Computed values

According to r2SCAN, the (110) surface of β-cristobalite SiO2 in I-42d (7.1 Å film) (remark: doubtful: it includes the strain energy of another functional's geometry) has an E_surf of 2.14 J/m². When SiO2 (phase not stated) is measured, the mean surface energy is 0.3 J/m². According to PBEsol, NiFe(11-20) surface in R-3m (8.7-Å-thick slab) has an E_surf of 2.64 J/m². According to r2SCAN, MgIn5(10-10) surface in P-62m (20.2-Å-thick slab) (remark: doubtful: it includes the strain energy of another functional's geometry) has an E_surf of 0.37 J/m². According to PET-OMat-S (machine-learned potential), the (110) surface of NiAg2Al3 in P4/mmm (8.4 Å film) has an E_surf of 1.02 J/m². According to PBE, the (110) surface of Na2CdPb in F-43m (8.0 Å film) has an E_surf of 0.35 J/m². According to PBEsol, the (100) surface of HfTiO4 in C2 (7.3 Å film) has an E_surf of 1.03 J/m². At the PBEsol level, ordered TaAs0.5P0.5(010) surface in Imm2 (5.1-Å-thick slab) (remark: doubtful: it includes the strain energy of another functional's geometry) shows an E_surf of 2.83 J/m². According to PBEsol, AgRu(11-20) surface in P-6m2 (4.0-Å-thick slab) has an E_surf of 1.90 J/m². At the LDA level, CoCu(100) surface in C2/m (16.2-Å-thick slab) (remark: doubtful: it includes the strain energy of another functional's geometry) shows an E_surf of 2.25 J/m². At the vdW-DF-C09 level, Co2AgCu4(100) surface in C2/m (10.5-Å-thick slab) (remark: doubtful: it includes the strain energy of another functional's geometry) shows an E_surf of 2.52 J/m². According to PBE, hexagonal ZnSe(10-10) surface (3.5-Å-thick slab) has an E_surf of 0.22 J/m². In the lab, ZnSe (F-43m) shows a surface energy of 0.6 J/m² ((110) face, fracture energy, fracture experiments). At the PET-MAD-S 1.6 (machine-learned potential) level, NbMo(010) surface in Cmmm (11.5-Å-thick slab) shows an E_surf of 2.44 J/m². At the PBE level, AuGaAl(11-20) surface in R-3m (8.5-Å-thick slab) (remark: doubtful: it includes the strain energy of another functional's geometry) shows an E_surf of 0.87 J/m². According to PBEsol, HgPbSTe(11-20) surface in R3m (9.6-Å-thick slab) has an E_surf of 0.21 J/m². At the LDA level, Mg3SSe2(11-20) surface in P3m1 (4.2-Å-thick slab) (remark: doubtful: it includes the strain energy of another functional's geometry) shows an E_surf of 0.56 J/m². According to r2SCAN, rock-salt PbTe(001) surface (9.8-Å-thick slab) (remark: doubtful: it includes the strain energy of another functional's geometry) has an E_surf of 0.26 J/m². According to PBE, ordered Mg0.5Zn0.5O(010) surface in Cmmm (7.9-Å-thick slab) has an E_surf of 3.04 J/m². At the PBEsol level, tetragonal HfO2(100) surface (7.1-Å-thick slab) shows an E_surf of 1.15 J/m². At the LDA level, SnMgO2(010) surface in P2_1/m (7.0-Å-thick slab) (remark: doubtful: it includes the strain energy of another functional's geometry) shows an E_surf of 0.90 J/m². According to LDA, FeCoNi(100) surface in Imm2 (4.8-Å-thick slab) has an E_surf of 3.01 J/m². At the WC level, HfSnS4(110) surface in I4_1/a (8.8-Å-thick slab) (remark: doubtful: it includes the strain energy of another functional's geometry) shows an E_surf of 0.37 J/m². According to r2SCAN, the (10-10) surface of Ta2N in P-3m1 (8.1 Å film) (remark: doubtful: it includes the strain energy of another functional's geometry) has an E_surf of 3.19 J/m². At the SevenNet-l3i5+D3(BJ) (machine-learned potential) level, Rh2O3(II)-type Al2O3(100) surface (7.1-Å-thick slab) shows an E_surf of 1.73 J/m². Measurements on Al2O3 (phase not stated) find a mean surface energy of 0.905 J/m² (polycrystal). At the PBEsol level, MnFeNi2(100) surface in I-4m2 (7.1-Å-thick slab) (remark: doubtful: it includes the strain energy of another functional's geometry) shows an E_surf of 2.46 J/m².